rev-vdW-DF2 predicts that an ordered monolayer of the carboxylic acid C3H6O2 (R-COOH → RCOO* + H*, R = ethyl, H* on a surface anion) on pristine (110) surface of rutile TiO2 (remark: this kind of calculation missed its lab check; sensitive to the slab's thickness; at one density or more, not every molecule is bonded to the surface; at one density or more, protons moved, so the layer isn't quite the equation's product) has a surface density that minimises the energy per adsorbed molecule (2.61, 3.49 and 5.23 compared) of 2.61 molecules/nm².
optB88-vdW on rev-vdW-DF2 geometries predicts that an ordered monolayer of the aminosilane C22H49NSi (O-H* + R-SiMe2(NMe2) → O-SiMe2R* + HNMe2, R = octadecyl) on hydroxylated rutile SnO2(110), with 4.7 terminal OH and 4.7 bridging OH per nm² (remark: this kind of calculation missed its lab check; sensitive to the slab's thickness) has a surface coverage giving the lowest energy per molecule, out of 2.33 and 3.11 of 2.33 molecules/nm².
BEEF-vdW on rev-vdW-DF2 geometries predicts that an ordered monolayer of the alkene C13H27N (Si-H* + R-CH=CH2 → Si-CH2CH2R*, R = 11-aminoundecyl) on H-terminated Si(111) (one H per surface Si atom) (remark: this kind of calculation missed its lab check) has a surface density that minimises the energy per adsorbed molecule (3.13, 3.91 and 5.21 compared) of 3.13 molecules/nm².
r2SCAN+rVV10 on rev-vdW-DF2 geometries gives an ordered monolayer of the carboxylic acid C5H10O2 (R-COOH → RCOO* + H*, R = butyl, H* on a surface anion) on uncoated MgO(100) substrate (remark: this kind of calculation missed its lab check) a surface density that minimises the energy per adsorbed molecule (3.25, 3.79 and 4.55 compared) of 4.55 molecules/nm².
rev-vdW-DF2 gives an ordered monolayer of the carboxylic acid C5H10O2 (R-COOH → RCOO* + ½ H2, R = butyl) on Ir(111) (clean surface) (remark: this kind of calculation missed its lab check) a surface density that minimises the energy per adsorbed molecule (3.93, 4.49 and 5.24 compared) of 3.93 molecules/nm².
r2SCAN+rVV10 on rev-vdW-DF2 geometries gives an ordered monolayer of the aminosilane C16H34F3NSi (O-H* + R-SiMe2(NMe2) → O-SiMe2R* + HNMe2, R = 12,12,12-trifluorododecyl) on α-Al2O3(0001) (hydroxylated, 15.3 μ-OH/nm²) (remark: this kind of calculation missed its lab check) a surface density that minimises the energy per adsorbed molecule (2.04, 2.56 and 3.41 compared) of 2.04 molecules/nm².
optB88-vdW on rev-vdW-DF2 geometries gives an ordered monolayer of the thiol C6H5F9S (R-SH → RS* + H*, R = 1H,1H,2H,2H-perfluorohexyl, H* on a surface anion) on clean wurtzite ZnO(10-10) (remark: this kind of calculation missed its lab check) a surface density that minimises the energy per adsorbed molecule (1.99, 2.39 and 2.98 compared) of 1.99 molecules/nm².
r2SCAN+rVV10 on rev-vdW-DF2 geometries predicts that an ordered monolayer of the silanetriol C10H7F17O3Si (O-H* + R-Si(OH)3 → O-Si(OH)2R* + H2O, R = 1H,1H,2H,2H-perfluorodecyl) on α-quartz SiO2(10-10) with 7.6 vicinal silanols per nm² (remark: this kind of calculation missed its lab check; the silanes aren't cross-linked) has a surface coverage giving the lowest energy per molecule, out of 2.55 and 3.82 of 3.82 molecules/nm².
BEEF-vdW on rev-vdW-DF2 geometries predicts that an ordered monolayer of the phosphonic acid C4H11O3P (R-PO(OH)2 → RPO3* + H2, R = butyl) on Rh(111) (clean surface) (remark: this kind of calculation missed its lab check) has a surface density that minimises the energy per adsorbed molecule (3.22, 4.02 and 4.6 compared) of 3.22 molecules/nm².
r2SCAN+rVV10 on rev-vdW-DF2 geometries gives an ordered monolayer of the sulfonic acid C4H10O3S (R-SO3H → RSO3* + H*, R = butyl, H* on a surface anion) on bare tetragonal SrTiO3(001), SrO-ended (remark: this kind of calculation missed its lab check) a surface density that minimises the energy per adsorbed molecule (2.2, 3.3 and 4.95 compared) of 2.20 molecules/nm².
BEEF-vdW on rev-vdW-DF2 geometries predicts that an ordered monolayer of the sulfonic acid C10H5F17O3S (R-SO3H → RSO3* + H*, R = 1H,1H,2H,2H-perfluorodecyl, H* on a surface anion) on pristine (110) surface of rutile GeO2 (remark: this kind of calculation missed its lab check; sensitive to the slab's thickness) has a surface density that minimises the energy per adsorbed molecule (2.24, 2.8 and 3.74 compared) of 2.80 molecules/nm².
BEEF-vdW on rev-vdW-DF2 geometries gives an ordered monolayer of the carboxylic acid C7HF5O2 (R-COOH → RCOO* + H*, R = pentafluorophenyl, H* on a surface anion) on uncoated AlN(10-10) substrate (remark: this kind of calculation missed its lab check) a surface density that minimises the energy per adsorbed molecule (2.59, 3.24 and 4.32 compared) of 3.24 molecules/nm².
optB88-vdW on rev-vdW-DF2 geometries gives an ordered monolayer of the alcohol C4H10O (R-OH → RO* + ½ H2, R = butyl) on Cu(100) (clean surface) (remark: this kind of calculation missed its lab check) a surface density that minimises the energy per adsorbed molecule (3.94, 4.51 and 5.26 compared) of 5.26 molecules/nm².
BEEF-vdW on rev-vdW-DF2 geometries predicts that an ordered monolayer of the alcohol C10H5F17O (R-OH → RO* + ½ H2, R = 1H,1H,2H,2H-perfluorodecyl) on Ag(111) (clean surface) (remark: this kind of calculation missed its lab check) has a surface density that minimises the energy per adsorbed molecule (2.32, 2.78 and 3.47 compared) of 2.78 molecules/nm².
optB88-vdW on rev-vdW-DF2 geometries predicts that an ordered monolayer of the aminosilane C15H33NSi (O-H* + R-SiMe2(NMe2) → O-SiMe2R* + HNMe2, R = undec-10-enyl) on 4H-SiC(0001) slab whose top Si atoms each carry one OH (remark: this kind of calculation missed its lab check; on the hexagonally stacked one of this polytype's two terraces; at one density or more, the reference surface relaxed to a lower form) has a surface density that minimises the energy per adsorbed molecule (2.04, 2.44 and 3.05 compared) of 2.04 molecules/nm².